polar orthorhombic (Pca21) ZrO2 with Gd on 6.25% of the cation sites and compensating vacancies on 1.56% of the O sites, (001) film at +1% biaxial strain, one quasi-random Zr30Gd2O63 cell by HSE06 on r2SCAN+rVV10 geometries (remark: not checked against measurements; 4f levels left out) → calculated band gap (counting any defect levels) 5.00 eV
free-standing HfO2 slab (parent phase: tetragonal P42/nmc, orientation: (101), cation layers: 2), indexed on a 3.6 × 3.6 × 5.2 Å cell, with 4 H2O taken up on each face per 45 Å² cell by one-shot HSE06 on r2SCAN+rVV10 orbitals and geometries (remark: this method missed its lab check; it may have no barrier to the lower form; sensitive to the arrangement of H; only metastable; the k-mesh can miss a band edge) → mean bulk-based ionization potential (IP) of the top and bottom surfaces 6.59 eV
SiO2/4H-SiC structure with polar interfaces, C atom (bonded to 1 C at 1.38 Å and 2 Si at 1.84 to 1.87 Å; bonded to the added C; 3.3 Å into the 4H-SiC from the interface at the C face (000-1) of 4H-SiC) at interstitial C (charge 0; 2.4 Å into the 4H-SiC from the interface at the C face (000-1) of 4H-SiC) in a stack by PBEsol ΔSCF on HSE06 geometries (remark: atoms' shifts narrowly missed their lab check; one small model of the interface) → C 1s XPS peak shift toward higher binding energy relative to the mean line inside defect-free 4H-SiC 0.38 eV, C 1s ΔBE (initial-state part, ref. mean BE inside 4H-SiC without the defect) 0.54 eV, core-hole relaxation contribution to the C 1s chemical shift vs. the defect-free 4H-SiC interior average -0.16 eV
ZrRhSn in P-62c, No. 190, r2SCAN structure by PBEsol → areal ballistic conductance for transport normal to the (0001) plane 0.367 ×10¹⁵ S/m², areal ballistic conductance for transport normal to the (10-10) plane 0.111 ×10¹⁵ S/m², areal ballistic conductance for transport normal to the (11-20) plane 0.113 ×10¹⁵ S/m², areal ballistic conductance for transport normal to the (10-11) plane 0.252 ×10¹⁵ S/m²